DFT results

a free-standing (010) film of 6 cation layers cut from polar orthorhombic (Pca21) Hf0.5Zr0.5O2 (polar axis c, Hf and Zr in alternate planes, 2×1 cell, bare, doped with 1 Ti for Hf per 53 Å² cell, dopants in the middle layers) was studied in LDA on r2SCAN+rVV10 geometries (remark: not checked against measurements), where its ΔE_sol (host + rutile TiO₂ → doped host + monoclinic HfO₂) equals 0.188 eV per Ti and its unsigned change in vacuum-level step relative to the undoped film equals 0.20 eV.